Computed values

GGA-PBEsol gives the (110) Fe2NiSe4 surface (space group C2/m) (d_slab = 9.9 Å) a vacuum work function of 4.96 eV.
r²SCAN gives the (100) surface of Ti4CO5 (space group C2/m) (6.1 Å film) a vacuum work function of 3.11 eV.